1. Mg<sub>3</sub>Pb<sub>5</sub>Se<sub>2</sub>Te<sub>6</sub> (Cm, monoclinic): LDA density ρ 6.617 g cm⁻³, mean nearest-neighbour (NN) spacing 2.862 Å, lattice constant a 7.507 Å, b-axis length 4.347 Å, lattice constant c 31.38 Å, cell angle beta (conventional cell) 94.87 °
2. LiC (Immm, orthorhombic), (010) biaxial strain, ε = +3%: PBEsol electron effective mass m* 0.62 m0
3. HfZr2Ti2N5 (R-3m): LDA (VWN) DOS within ~0.2 eV of E<sub>F</sub> 0.356 states/eV per atom
4. PdNiGe (P3m1, trigonal), (0001) biaxial strain, ε = -1.6%: PBE ε<sub>zz</sub> (z normal to the (0001) plane) 3.975 %
5. Ti<sub>2</sub>Ta<sub>2</sub>Ru<sub>5</sub>Ni (P4mm, tetragonal), keeping the Ti<sub>2</sub>Ta<sub>2</sub>Co<sub>5</sub>Ni lattice: LDA DOS within ~0.2 eV of E<sub>F</sub> 0.687 states/eV per atom
6. GaAl<sub>6</sub>P<sub>7</sub> (R3m, rhombohedral): MACE-MPA-0 (machine-learned potential) wavenumber of the lowest-lying optical phonon at the Brillouin zone centre (negative if imaginary) 50.70 cm-1
7. ScZnAlC2 (P-4m2): PBEsol V/N 13.2 Å3/atom
8. Mg<sub>2</sub>CdAsCl<sub>3</sub> (P4/mmm, tetragonal): PET-OMAD-S (machine-learned potential) Hill shear modulus 29.67 GPa, E<sub>Hill</sub> 75.26 GPa, stiffness matrix element C11 96.92 GPa, stiffness matrix element C12 22.76 GPa, stiffness matrix element C13 33.96 GPa, stiffness matrix element C33 116.9 GPa
9. SiO<sub>2</sub> (Pna2<sub>1</sub>, orthorhombic), (001) biaxial strain, ε = -3%: vdW-DF2 electron effective mass m* 0.54 m0 [lab value: SiO2 (amorphous): electron mass 0.5 m_e (film, tunnelling effective mass, thermally grown thin oxide, Fowler-Nordheim tunnelling)]
10. GdInGa<sub>2</sub>O<sub>6</sub> (Cm, monoclinic): PBE ΔE<sub>f</sub> -2.08 eV/atom
11. Pb<sub>2</sub>SnTiO<sub>6</sub> (R3m, rhombohedral): r2SCAN (remark: doubtful: it includes the strain energy of another functional's geometry) relative energy vs. the P21/c polymorph -5.93 meV per atom
12. TiPBr, atomically thin sheet, uniaxial strain ε<sub>yy</sub> = +1.5%, y in-plane and ⊥ shortest lattice vector: PBEsol lateral strain ε<sub>lat</sub> (in-plane) -0.201 %
13. HfZrO4 (P21), -1.6% biaxial strain in the (100) plane: HSE06@PBE theoretical E<sub>gap</sub> 5.64 eV
14. Sr<sub>2</sub>WMoO<sub>6</sub> (Fm-3m, cubic): LDA DOS within ~0.2 eV of E<sub>F</sub> 0.378 states/eV per atom, maximum local spin moment 0.397 μB
15. Sr2CdAlBi4 (I-4m2), on the lattice of Sr2CdInBi4: LDA theoretical E<sub>gap</sub> 0.00 eV
16. CdZnO2 (P3m1), -2.25% biaxial strain in the (0001) plane: PBE ε<sub>zz</sub> (z normal to the (0001) plane) 1.839 %